Q: What does rev-vdW-DF2 give for the dissociation of adsorbed CH3CH2I into adsorbed CH2CH2I and H on F-precovered Ru(0001) (11.8 F atoms per nm²) (in-plane cell area 1.02 nm²) (remark: this method missed its lab check on clean surfaces' barriers; the barrier may be far too high, as the path may not begin at the reactant's lowest pose; the clean surface's value is doubtful)?
A: The energy of the transition state less that on the clean surface, both relative to the gas is 1.78 eV.

Task: estimate the RPBE//rev-vdW-DF2 result for the reaction Mo(CH2CHCH2)Cp(CO)2* → Mo(cyclo[CCHCHCHCH])(CH2CHCH2)(CO)2* + H* on Mo(321) precovered with 6.6 CO per nm² (in-plane cell area 1.67 nm²) (remark: the barrier may be far too high, as the path may not begin at the reactant's lowest pose; the barrier may be too low, as DFT didn't follow the whole path; the clean surface was searched harder than the layer).
Answer: energy of the transition state less that on the clean surface, both relative to the gas 2.27 eV